DFT results

When Ba2CeAg2Se5 [C2/m] is calculated with r²SCAN+rVV10, the formation energy from the elements is -1.60 eV per atom.
When IrHf [Cmcm] is calculated with DFT (r2SCAN), the formation energy from the elements is -1.05 eV per atom. In the lab, IrHf (phase not stated) shows a formation enthalpy of -196.1 kJ/mol (crystal structure not reported).
When LaRuZn11 [C2/m] is calculated with DFT (r2SCAN), the formation energy from the elements is -0.22 eV per atom.
When PuBaTl2Br8 [P2/m] is calculated with r²SCAN+rVV10, the formation energy from the elements is -1.57 eV per atom.